First-principles data

1. Ru3Ga (space group I4/mmm): PBEsol+DMFT largest lasting moment of a d shell in the paramagnet 0.195 μB, largest instantaneous moment of a d shell 1.577 μB, mass enhancement of the quasiparticles 1.254